Calculated properties

| Compound | Case | Theory | Remark | Infrared intensity per cell for polarization perpendicular to the surface [km/mol] |
|---|---|---|---|---|
| α-cristobalite SiO2(101) surface with 4.9 single silanol groups per nm² | band of the bend of OH bonded to Si (mixed with the Si-O stretch of OH bonded to Si; motion of the slab's own bonds; one mode per cell) at the reacting site before the step O-H* + BCl3 → O-BCl2* + HCl, 1.6 nm² per periodic cell | r2SCAN+rVV10 | not checked against measurements | 2.2 |